DFT results

We ran optB88-vdW//rev-vdW-DF2 on the reaction Rh(cod)(Cp)* → Rh(cyclo[CCH2CH2CHCHCH2CH2CH])(Cp)* + H* on Rh(211) precovered with 7.9 NH per nm² (1.78 nm² cell, cod: 1,5-cyclooctadiene) (remark: the same calculation in rev-vdW-DF2 missed its lab check on clean surfaces' barriers; it binds differently on the clean surface) and found that its coverage-induced shift of the transition-state energy from its clean-surface value, both relative to the gas phase is 2.86 eV. When Mo(CO)6 adsorbed on aminated monoclinic HfO2(001), with 3.8 bridging NH2 and 3.8 bridging OH per nm² (coverage 0.95 per nm², intact) is calculated with r2SCAN+rVV10 (remark: not checked against measurements; the surface is metastable, as it has a lower form), the adsorption energy, negative when adsorption is favourable is -0.64 eV. We ran DD-PBE0 on HSE06 geometries on a nearest-neighbor N_O–V_O pair in cubic yttrium(III) oxide (charge +2, spin 1/2, about C1 symmetry, nucleus: O with 4 Y at 2.21 to 2.34 Å, 3.28 Å from the atom with the most spin) and found that its isotropic part of the ¹⁷O hyperfine tensor is -2.24 MHz, its ¹⁷O dipolar hyperfine coupling T (A∥ = a_iso + 2T) is -1.98 MHz, its nuclear quadrupole coupling constant of ¹⁷O is -0.90 MHz and its net unpaired spin inside the atomic Voronoi polyhedron is 0.011 electrons. We ran PBEsol ΔSCF on r2SCAN+rVV10 geometries on a Si atom (in Cl5Si2; bonded to 3 Cl and Si) of the adsorbed product of the step Ge-H* + Si2Cl6 → Ge-Si(SiCl3)Cl2* + HCl (SiCl3 = trichlorosilyl) on Ge(100)-(2×1), with one H on each dimer atom (coverage 0.78 per nm²) (remark: not checked against measurements; the product may have lower forms) and found that its Si 2p3/2 XPS chemical shift referenced to the Si atom bonded to Si and 3 Cl in the free Si2Cl6 molecule is -1.82 eV. We ran r2SCAN on S on N's site next to Sc on Al's site in wurtzite AlN (P63mc) (charge +1, atom: Al with 3 N at 1.85 to 1.86 Å and 1 S at 2.20 Å, 2.2 Å from the defect) and found that its Al Bader charge q (ground state) is 2.38 e and its change in Al Bader charge relative to the perfect crystal is -0.02 e. We ran r2SCAN on one impact of a neutral 25 eV C atom on reconstructed adsorbate-free β-Si3N4(0001) (incident along the normal, on a line that passes 1.78 Å from N 0.8 Å below the top and 0.46 Å from Si 1.9 Å below the top, slab at 0 K, at the moment of the greatest force on the projectile) (remark: not checked against measurements; one trajectory, not a mean) and found that its E_pot − E_pot(slab at rest, projectile at ∞) is 16.37 eV. When hydrogen interstitial (H_i) in a-In-Ga-Mg-O with In:Ga:Mg = 1:1:1 (154-atom sample no. 1) is calculated with DD-PBE0 (remark: a learned potential made the glass; not checked against measurements; corrected for the glass's own relaxation), the position of the (+1/-1) defect level below the bottom of the conduction band (energetically most favourable site for each charge, hydride centres only at -1) is -0.20 eV and the thermodynamic (+1/-1) level measured downwards from the conduction band minimum, with the site optimized separately for each charge state is 0.38 eV. When H_As in zincblende indium monoarsenide (neutral, H relaxed off the site, like an interstitial beside a vacancy) is calculated with r2SCAN + T-matrix and Boltzmann transport (remark: this method missed its lab check; the host's gap nearly or wholly closes in this functional), the lattice thermal conductivity (LTC) with 1 × 10^17 defects/cm^3 at room temperature is 24.1 W/(m·K), the κ_lat(300 K) at a defect concentration of 1×10¹⁸ cm⁻³ is 23.4 W/(m·K), the phononic thermal conductivity at room temperature with 1 × 10¹⁹ defects per cubic centimetre is 18.9 W/(m·K), the κL at room temperature with 1 × 10²⁰ defects/cm³ is 9.81 W/(m·K) and the lattice thermal conductivity κL (300 K, 1e21 defects/cm³) is 3.96 W/(m·K). When the aqueous cleavage of the Si-O bond of Si(OH)3-OC(O)CH3 (a cluster model of deposited SiO2) by F⁻ (3 further explicit waters, etchant at 1 mol/L, associative path) is calculated with ωB97M-V/SMD//B3LYP-D4 (remark: this method missed its lab check), the Gibbs free energy of association of the separated reactants into the reactant complex at 25 °C is 7.6 kJ/mol, the ΔG‡(TS1) vs. separated reactants (Si–F formation, 25 °C) is 26.3 kJ/mol, the free energy of the adduct intermediate relative to the isolated reactants at 25 °C is -8.2 kJ/mol, the ΔG‡(TS2) with respect to the separated reactants for Si–O bond scission at 25 °C is -3.4 kJ/mol and the G(product complex) − G(separated reactants) at 25 °C is -20.9 kJ/mol. We ran optB88-vdW//rev-vdW-DF2 on SiH2F(ads) → SiH2(ads) + F(ads) on clean Si-terminated ZrSi2(021), axes c < a < b (remark: the same calculation in rev-vdW-DF2 missed its lab check) and found that its forward activation barrier from the adsorbed reactant is 0.76 eV. We ran r2SCAN+rVV10 on a shorted capacitor of wurtzite Al0.67Sc0.33N (0001) between Pt(111) electrodes (8 cation planes thick, ordered alloy with zigzag chains of the rarer cation, fcc Pt strained to fit the film, abrupt single-domain model, polarized from bottom to top, with one added N atom in the top electrode, one per 55 Å², neutral cell) (remark: not checked against measurements) and found that its post-relaxation distance from the extra N to its nearest Pt is 1.95 Å. When the ligand transfer F* + AlCl(CH3)2 → CH3* + AlFCl(CH3), which hands CH3 to a top Zn atom (originally bonded to 4 F and 1 O) on (10-10) surface of fluorinated wurtzite-type ZnO, 11.9 F atoms/nm² (1.34 nm² cell) is calculated with RPBE//r2SCAN+rVV10 (remark: r2SCAN+rVV10 missed its lab check on barriers; a higher saddle may lie on the way; a lower path may exist; a more strongly bound state lies off this path; the surface is metastable, as it has a lower form), the overall energy barrier, desorption included (largest energy rise from any state to any later state) is 0.93 eV.